[r2SCAN+rVV10] amorphous SiO2 with 4.1 OH per 100 Å² of surface, inhibitor layer of 1-hexyne (bound by BuCCH + H* → C6H11*), cell footprint 1.45 nm² (remark: this method missed its lab check on layers' densities and losses; one patch of a glass that a learned potential made; the slab has a lower form; this layer may not form): areal density at saturation (limit: no sites left, or further molecules bound more than 0.7 eV less strongly than the first) = 3.4 molecules per nm²
[ωB97M-V//r2SCAN+rVV10] amorphous Al2O3 with 7.2 OH per 100 Å² of surface, inhibitor layer of pentanenitrile (bound by BuCN + H* → C5H10N*), cell footprint 1.11 nm² (remark: r2SCAN+rVV10 missed its lab check on layers' densities and losses; one patch of a glass that a learned potential made; sensitive to the site; the slab has a lower form; this layer may not form): areal density at saturation (limit: no sites left, or further molecules bound more than 0.5 eV less strongly than the first) = 4.5 molecules per nm²
[RPBE//r2SCAN+rVV10] bare W(110), inhibitor layer of benzenethiol (bound by PhSH → C6H5* + S* + ½ H2), 1.48 nm² cell (remark: r2SCAN+rVV10 missed its lab check on layers' densities and losses; the first product reacted further; this form may be reached only by further steps): areal density at saturation (limit: no sites left, or further molecules bound more than 2.0 eV less strongly than the first) = 2.0 molecules per nm²
[rev-vdW-DF2//r2SCAN+rVV10] clean copper (111) surface, inhibitor layer of butanethiol (bound by BuSH → C4H9S* + ½ H2), cell footprint 1.48 nm² (remark: r2SCAN+rVV10 missed its lab check on layers' densities and losses): areal density at saturation (limit: no sites left, or further molecules bound more than 1.1 eV less strongly than the first) = 6.1 molecules per nm²
[rev-vdW-DF2//r2SCAN+rVV10] clean ruthenium (0001) surface, inhibitor layer of CF3C2H4SH (bound by CF3C2H4SH → C3H4SF3* + ½ H2), cell footprint 1.57 nm² (remark: r2SCAN+rVV10 missed its lab check on layers' densities and losses): areal density at saturation (limit: no sites left, or further molecules bound more than 2.0 eV less strongly than the first) = 5.7 molecules per nm²
[RPBE//r2SCAN+rVV10] clean molybdenum (110) surface, inhibitor layer of aniline (bound by aniline → C6H6N* + ½ H2), cell footprint 1.54 nm² (remark: r2SCAN+rVV10 missed its lab check on layers' densities and losses): areal density at saturation (limit: no sites left, or further molecules bound more than 2.0 eV less strongly than the first) = 3.3 molecules per nm²
[rev-vdW-DF2//r2SCAN+rVV10] amorphous HfO2 with 6.7 OH per nm², inhibitor layer of butanoic acid (bound by nPrCOOH + OH* → C4H7O2* + H2O), 1.19 nm² cell (remark: r2SCAN+rVV10 missed its lab check on layers' densities and losses; one patch of a glass that a learned potential made): areal density at saturation (limit: no sites left, or further molecules bound more than 1.0 eV less strongly than the first) = 5.0 molecules per nm²